Computed values

trigonal LaGeTaO₆ (space group P3̄1c) by MVS (remark: doubtful) → reciprocal of the direction-averaged inverse hole effective mass 4.986 m0